When a free-standing 1.91 nm thick (110) film of zirconium disilicide (ZrSi2) (space group Cmcm, No. 63) (32-layer slab, Si-terminated on both sides, outermost Si–Si interlayer spacing 0.37 Å before relaxation, transport along [1-10] at 300 K) is calculated with RPBE on rescaled r2SCAN geometries (remark: not checked against measurements), the ballistic conductance per unit width for a Fermi level shift of -0.2 eV is 3.25 G₀/nm, the ballistic conductance per unit width for a Fermi level shift of -0.1 eV is 4.05 G₀/nm, the ballistic conductance per unit width for a Fermi level shift of +0.1 eV is 3.31 G₀/nm and the ballistic conductance per unit width for a Fermi level shift of +0.2 eV is 3.74 G₀/nm.